Q: What does DFT-PBEsol give for iron diffusing interstitially in m-HfO2 (path: the lowest for long-range travel within one plane, charge 0) (remark: the supercell may bias an open shell's anisotropy; not checked against measurements)?
A: The lowest eigenvalue of the saddle-point elastic dipole tensor relative to the orientation-averaged ground state (positive for lattice expansion) is -0.8 eV, the middle principal value of the elastic dipole difference between the transition state and the orientational average of the ground state, positive for expansion is 16.5 eV and the largest principal value of the saddle-point elastic dipole tensor relative to the orientationally averaged ground-state dipole tensor (positive for lattice expansion) is 19.4 eV.

Q: What does DFT-r2SCAN give for oxygen diffusing interstitially in fluorite-type CoSi2 [#225] (path: the lowest for long-range travel) (remark: not checked against measurements)?
A: The lowest eigenvalue of the saddle-point elastic dipole tensor relative to the orientation-averaged ground state (positive for lattice expansion) is -4.6 eV, the middle principal value of the elastic dipole difference between the transition state and the orientational average of the ground state, positive for expansion is -1.6 eV and the largest principal value of the saddle-point elastic dipole tensor relative to the orientationally averaged ground-state dipole tensor (positive for lattice expansion) is 6.7 eV.

Task: estimate the DFT-PBEsol result for vacancy-assisted diffusion of substitutional zinc on titanium sites in rock salt TiN (path: the lowest for long-range travel) (remark: a rival form or path lies close; not checked against measurements).
Answer: lowest eigenvalue of the saddle-point elastic dipole tensor relative to the orientation-averaged ground state (positive for lattice expansion) 4.6 eV, middle principal value of the elastic dipole difference between the transition state and the orientational average of the ground state, positive for expansion 8.8 eV and largest principal value of the saddle-point elastic dipole tensor relative to the orientationally averaged ground-state dipole tensor (positive for lattice expansion) 23.2 eV

Task: estimate the RPBE result for vacancy-assisted diffusion of substitutional silicon on tantalum sites in alpha-Ta (path: the lowest for long-range travel) (remark: a rival form or path lies close; the same calculation in PBEsol missed its lab check).
Answer: lowest eigenvalue of the saddle-point elastic dipole tensor relative to the orientation-averaged ground state (positive for lattice expansion) -3.0 eV, middle principal value of the elastic dipole difference between the transition state and the orientational average of the ground state, positive for expansion 2.2 eV and largest principal value of the saddle-point elastic dipole tensor relative to the orientationally averaged ground-state dipole tensor (positive for lattice expansion) 3.1 eV

Task: estimate the DFT-r2SCAN result for vacancy-assisted diffusion of substitutional sulfur on oxygen sites in beta-Ga2O3 (path: the lowest for long-range travel along one line, charge +2) (remark: not checked against measurements).
Answer: lowest eigenvalue of the saddle-point elastic dipole tensor relative to the orientation-averaged ground state (positive for lattice expansion) -17.8 eV, middle principal value of the elastic dipole difference between the transition state and the orientational average of the ground state, positive for expansion 0.7 eV and largest principal value of the saddle-point elastic dipole tensor relative to the orientationally averaged ground-state dipole tensor (positive for lattice expansion) 3.7 eV

Q: What does RPBE give for Mg migration by the vacancy mechanism in θ-TaN [P-6m2] (path: the lowest for long-range travel within one plane, on Ta's site, paired with a vacancy of Ta) (remark: not checked against measurements)?
A: The lowest eigenvalue of the saddle-point elastic dipole tensor relative to the orientation-averaged ground state (positive for lattice expansion) is -3.1 eV, the middle principal value of the elastic dipole difference between the transition state and the orientational average of the ground state, positive for expansion is -2.5 eV and the largest principal value of the saddle-point elastic dipole tensor relative to the orientationally averaged ground-state dipole tensor (positive for lattice expansion) is 5.8 eV.

Q: What does DFT-PBEsol give for As migration by the vacancy mechanism in rock-salt ZrN [Fm-3m] (path: the lowest for long-range travel, on N's site, paired with a vacancy of N) (remark: a rival form or path lies close; not checked against measurements)?
A: The lowest eigenvalue of the saddle-point elastic dipole tensor relative to the orientation-averaged ground state (positive for lattice expansion) is -14.8 eV, the middle principal value of the elastic dipole difference between the transition state and the orientational average of the ground state, positive for expansion is 2.1 eV and the largest principal value of the saddle-point elastic dipole tensor relative to the orientationally averaged ground-state dipole tensor (positive for lattice expansion) is 31.7 eV.

Q: What does DFT-PBEsol give for magnesium diffusing interstitially in ZnGaInO4 [#10] (with its cations ordered, path: the lowest for long-range travel along one line, charge +2) (remark: not checked against measurements)?
A: The lowest eigenvalue of the saddle-point elastic dipole tensor relative to the orientation-averaged ground state (positive for lattice expansion) is -6.8 eV, the middle principal value of the elastic dipole difference between the transition state and the orientational average of the ground state, positive for expansion is -0.7 eV and the largest principal value of the saddle-point elastic dipole tensor relative to the orientationally averaged ground-state dipole tensor (positive for lattice expansion) is 5.2 eV.

Task: estimate the DFT-r2SCAN result for vacancy-assisted diffusion of substitutional arsenic on silicon sites in 4H-SiC (path: the lowest for long-range travel, charge +1) (remark: a change of spin could lower the barrier; a rival form or path lies close; not checked against measurements).
Answer: lowest eigenvalue of the saddle-point elastic dipole tensor relative to the orientation-averaged ground state (positive for lattice expansion) -5.1 eV, middle principal value of the elastic dipole difference between the transition state and the orientational average of the ground state, positive for expansion 19.9 eV and largest principal value of the saddle-point elastic dipole tensor relative to the orientationally averaged ground-state dipole tensor (positive for lattice expansion) 27.3 eV

Q: What does DFT-HSE06 give for sodium diffusing interstitially in zinc blende Si0.5Ge0.5 (an ordered alloy, path: the lowest for long-range travel, charge +1) (remark: not checked against measurements)?
A: The lowest eigenvalue of the saddle-point elastic dipole tensor relative to the orientation-averaged ground state (positive for lattice expansion) is -4.5 eV, the middle principal value of the elastic dipole difference between the transition state and the orientational average of the ground state, positive for expansion is 5.4 eV and the largest principal value of the saddle-point elastic dipole tensor relative to the orientationally averaged ground-state dipole tensor (positive for lattice expansion) is 5.4 eV.

Q: What does DFT-HSE06 give for vacancy-assisted diffusion of substitutional titanium on magnesium sites in rock salt MgO (path: the lowest for long-range travel, charge 0) (remark: not checked against measurements)?
A: The lowest eigenvalue of the saddle-point elastic dipole tensor relative to the orientation-averaged ground state (positive for lattice expansion) is 2.2 eV, the middle principal value of the elastic dipole difference between the transition state and the orientational average of the ground state, positive for expansion is 6.8 eV and the largest principal value of the saddle-point elastic dipole tensor relative to the orientationally averaged ground-state dipole tensor (positive for lattice expansion) is 18.0 eV.

Q: What does DFT-PBEsol give for vacancy-assisted diffusion of substitutional tantalum on zirconium sites in baddeleyite (ZrO2) (path: the lowest for long-range travel along one line, charge -3) (remark: a rival form or path lies close; not checked against measurements)?
A: The lowest eigenvalue of the saddle-point elastic dipole tensor relative to the orientation-averaged ground state (positive for lattice expansion) is -16.7 eV, the middle principal value of the elastic dipole difference between the transition state and the orientational average of the ground state, positive for expansion is -1.8 eV and the largest principal value of the saddle-point elastic dipole tensor relative to the orientationally averaged ground-state dipole tensor (positive for lattice expansion) is 6.6 eV.

Q: What does DFT-HSE06 give for sodium diffusing interstitially in ordered Hf0.5Zr0.5O2 [#7] (an ordered alloy, path: the lowest for long-range travel along one line, charge +1) (remark: a rival form or path lies close; not checked against measurements)?
A: The lowest eigenvalue of the saddle-point elastic dipole tensor relative to the orientation-averaged ground state (positive for lattice expansion) is -7.0 eV, the middle principal value of the elastic dipole difference between the transition state and the orientational average of the ground state, positive for expansion is 3.7 eV and the largest principal value of the saddle-point elastic dipole tensor relative to the orientationally averaged ground-state dipole tensor (positive for lattice expansion) is 21.0 eV.

Task: estimate the DFT-r2SCAN result for He migration by the interstitial mechanism in Al [Fm-3m] (path: the lowest for long-range travel) (remark: a rival form or path lies close; the same calculation in PBEsol missed its lab check).
Answer: lowest eigenvalue of the saddle-point elastic dipole tensor relative to the orientation-averaged ground state (positive for lattice expansion) -1.8 eV, middle principal value of the elastic dipole difference between the transition state and the orientational average of the ground state, positive for expansion 2.7 eV and largest principal value of the saddle-point elastic dipole tensor relative to the orientationally averaged ground-state dipole tensor (positive for lattice expansion) 2.7 eV

Q: What does DFT-HSE06 give for palladium diffusing interstitially in α-quartz SiO2 [#154] (path: the lowest for long-range travel along one line, charge 0) (remark: a rival form or path lies close; not checked against measurements)?
A: The lowest eigenvalue of the saddle-point elastic dipole tensor relative to the orientation-averaged ground state (positive for lattice expansion) is -1.9 eV, the middle principal value of the elastic dipole difference between the transition state and the orientational average of the ground state, positive for expansion is 0.2 eV and the largest principal value of the saddle-point elastic dipole tensor relative to the orientationally averaged ground-state dipole tensor (positive for lattice expansion) is 4.7 eV.

Q: What does DFT-PBEsol give for lithium diffusing interstitially in Ge-I (path: the lowest for long-range travel, charge +1) (remark: the same calculation in r2SCAN missed its lab check)?
A: The lowest eigenvalue of the saddle-point elastic dipole tensor relative to the orientation-averaged ground state (positive for lattice expansion) is -0.4 eV, the middle principal value of the elastic dipole difference between the transition state and the orientational average of the ground state, positive for expansion is 2.0 eV and the largest principal value of the saddle-point elastic dipole tensor relative to the orientationally averaged ground-state dipole tensor (positive for lattice expansion) is 2.0 eV.

Task: estimate the DFT-PBEsol result for titanium diffusing interstitially in diamond cubic Si [#227] (path: the lowest for long-range travel, charge 0) (remark: an unconfirmed saddle; the same calculation in r2SCAN missed its lab check).
Answer: lowest eigenvalue of the saddle-point elastic dipole tensor relative to the orientation-averaged ground state (positive for lattice expansion) 0.2 eV, middle principal value of the elastic dipole difference between the transition state and the orientational average of the ground state, positive for expansion 3.8 eV and largest principal value of the saddle-point elastic dipole tensor relative to the orientationally averaged ground-state dipole tensor (positive for lattice expansion) 13.9 eV

Q: What does DFT-r2SCAN give for vacancy-assisted diffusion of substitutional platinum on copper sites in fcc Cu (path: the lowest for long-range travel) (remark: the same calculation in PBEsol missed its lab check)?
A: The lowest eigenvalue of the saddle-point elastic dipole tensor relative to the orientation-averaged ground state (positive for lattice expansion) is -3.1 eV, the middle principal value of the elastic dipole difference between the transition state and the orientational average of the ground state, positive for expansion is -0.1 eV and the largest principal value of the saddle-point elastic dipole tensor relative to the orientationally averaged ground-state dipole tensor (positive for lattice expansion) is 5.8 eV.

Q: What does DFT-PBEsol give for chlorine diffusing interstitially in anatase TiO2 [#141] (path: the lowest for long-range travel within one plane, charge +1) (remark: a rival form or path lies close; not checked against measurements)?
A: The lowest eigenvalue of the saddle-point elastic dipole tensor relative to the orientation-averaged ground state (positive for lattice expansion) is -7.0 eV, the middle principal value of the elastic dipole difference between the transition state and the orientational average of the ground state, positive for expansion is 6.3 eV and the largest principal value of the saddle-point elastic dipole tensor relative to the orientationally averaged ground-state dipole tensor (positive for lattice expansion) is 15.1 eV.

Task: estimate the DFT-HSE06 result for vanadium diffusing interstitially in w-AlN (path: the lowest for long-range travel within one plane, charge +2) (remark: depends on the cell's size; a rival form or path lies close; the supercell may bias an open shell's anisotropy; not checked against measurements).
Answer: lowest eigenvalue of the saddle-point elastic dipole tensor relative to the orientation-averaged ground state (positive for lattice expansion) -1.2 eV, middle principal value of the elastic dipole difference between the transition state and the orientational average of the ground state, positive for expansion 0.6 eV and largest principal value of the saddle-point elastic dipole tensor relative to the orientationally averaged ground-state dipole tensor (positive for lattice expansion) 18.1 eV

Task: estimate the DFT-r2SCAN result for gallium diffusing interstitially in corundum (Al2O3) (path: the lowest for long-range travel, charge +3) (remark: a rival form or path lies close; not checked against measurements).
Answer: lowest eigenvalue of the saddle-point elastic dipole tensor relative to the orientation-averaged ground state (positive for lattice expansion) -6.1 eV, middle principal value of the elastic dipole difference between the transition state and the orientational average of the ground state, positive for expansion 7.0 eV and largest principal value of the saddle-point elastic dipole tensor relative to the orientationally averaged ground-state dipole tensor (positive for lattice expansion) 29.8 eV

Q: What does DFT-PBEsol give for H migration by the interstitial mechanism in BN [F-43m] (path: the lowest for long-range travel, charge -1) (remark: not checked against measurements)?
A: The lowest eigenvalue of the saddle-point elastic dipole tensor relative to the orientation-averaged ground state (positive for lattice expansion) is -11.7 eV, the middle principal value of the elastic dipole difference between the transition state and the orientational average of the ground state, positive for expansion is -1.8 eV and the largest principal value of the saddle-point elastic dipole tensor relative to the orientationally averaged ground-state dipole tensor (positive for lattice expansion) is 28.4 eV.

Q: What does DFT-HSE06 give for magnesium diffusing interstitially in tetragonal rutile SnO2 (path: the lowest for long-range travel along one line, charge +2) (remark: not checked against measurements)?
A: The lowest eigenvalue of the saddle-point elastic dipole tensor relative to the orientation-averaged ground state (positive for lattice expansion) is 2.5 eV, the middle principal value of the elastic dipole difference between the transition state and the orientational average of the ground state, positive for expansion is 2.5 eV and the largest principal value of the saddle-point elastic dipole tensor relative to the orientationally averaged ground-state dipole tensor (positive for lattice expansion) is 2.6 eV.

Task: estimate the DFT-HSE06 result for gallium diffusing interstitially in argutite (GeO2) (path: the lowest for long-range travel along one line, charge +3) (remark: a rival form or path lies close; not checked against measurements).
Answer: lowest eigenvalue of the saddle-point elastic dipole tensor relative to the orientation-averaged ground state (positive for lattice expansion) -10.8 eV, middle principal value of the elastic dipole difference between the transition state and the orientational average of the ground state, positive for expansion 1.3 eV and largest principal value of the saddle-point elastic dipole tensor relative to the orientationally averaged ground-state dipole tensor (positive for lattice expansion) 1.3 eV